- bare RuAl (110) substrate, C atom (bonded to H, 2 C and Ru; C-C 1.42 to 1.43 Å, C-Ru 2.22 Å; one of 3 alike) of intact adsorbed Ru(EtCp)2, adsorption density 1.00 nm⁻²: r²SCAN ΔSCF on r²SCAN+rVV10 geometries (remark: not checked against measurements; partly dissociated, with a bond stretched by over 18%; at best metastable, as a reacted form is lower) initial-state part of the C 1s shift (relative to C bonded to H, 2 C and Ru in gaseous Ru(EtCp)2, a mean over 3 such atoms, after adding the adsorbate-free surface's work function) 1.87 eV